First-principles data

Ti3MoN4 (titanium molybdenum nitride) [Pm-3m, #221] was studied in DFT-r2SCAN, where its shear modulus μ equals 166 GPa and its Young's modulus (Y) equals 422 GPa.
Within DFT-r2SCAN, ordered Mg0.25Cd0.75Te [R3m, #160] is found to have a shear modulus μ of 14 GPa and a Young's modulus (Y) of 37 GPa.
Within r²SCAN+rVV10, PdRuTe4 (palladium ruthenium telluride) [P2_1/c, #14] is found to have a shear modulus μ of 46 GPa and a Young's modulus (Y) of 120 GPa.
Within r²SCAN+rVV10, BaHgZn3Te5 (barium mercury zinc telluride) [P2_13, #198] is found to have a shear modulus μ of 18 GPa and a Young's modulus (Y) of 47 GPa.
the Zn-Al compound Zn5Al8 [I4/m, #87] was studied in DFT-r2SCAN, where its shear modulus μ equals 31 GPa and its Young's modulus (Y) equals 84 GPa.
Sr8Bi3AsTe2 [C2] was studied in r²SCAN+rVV10, where its shear modulus μ equals 22 GPa and its Young's modulus (Y) equals 54 GPa.
Within r²SCAN+rVV10, Zr8TiNbZn2Sb4 [C2, #5] is found to have a shear modulus μ of 54 GPa and a Young's modulus (Y) of 140 GPa.
Si5P3H [R3m, #160] was studied in DFT-r2SCAN, where its shear modulus μ equals 21 GPa and its Young's modulus (Y) equals 51 GPa.
Sc3Zn2AlN [Fd-3m] was studied in DFT-PBEsol, where its shear modulus μ equals 87 GPa and its Young's modulus (Y) equals 207 GPa.
Mg3Nb2O8 [C2/m] was studied in DFT-r2SCAN, where its shear modulus μ equals 57 GPa and its Young's modulus (Y) equals 147 GPa.
Sc6V13C18 (scandium vanadium carbide) [R-3, #148] was studied in DFT-r2SCAN, where its shear modulus μ equals 173 GPa and its Young's modulus (Y) equals 420 GPa.
Within DFT-r2SCAN, BaSr(O2)2 [C2/m] is found to have a shear modulus μ of 26 GPa and a Young's modulus (Y) of 67 GPa.